DFT results

tetragonal TiMg [#129] | r2SCAN | electronic density of states near the Fermi level (within about 0.4 eV): 0.615 states/eV per atom
triclinic Y6Sb2AsTe3 [#2] | WC | electronic density of states near the Fermi level (within about 0.4 eV): 0.372 states/eV per atom
rhombohedral GaIr3La2 [#166], point defect Ni_{Ir}, 1 in 12 | HSE06 | electronic density of states near the Fermi level (within about 0.4 eV): 0.392 states/eV per atom
monoclinic SnNbS2Se2 [#12] | rVV10 | electronic density of states near the Fermi level (within about 0.4 eV): 0.362 states/eV per atom
tetragonal AuAg4MgCa [#119] | LDA | electronic density of states near the Fermi level (within about 0.4 eV): 0.381 states/eV per atom
Sc4PdIn3 [P4/mmm] | PBEsol | electronic density of states near the Fermi level (within about 0.4 eV): 0.769 states/eV per atom | modulus of rigidity (Hill average): 32.46 GPa | Young's modulus E in the Hill approximation: 85.92 GPa | C11: 109.5 GPa | C12: 58.61 GPa | C13: 75.39 GPa
tetragonal Nb5Se4 [#87] | PBEsol+U+SOC | electronic density of states near the Fermi level (within about 0.4 eV): 0.548 states/eV per atom
monoclinic Zr6C5O [#12] | r2SCAN+SOC | electronic density of states near the Fermi level (within about 0.4 eV): 0.218 states/eV per atom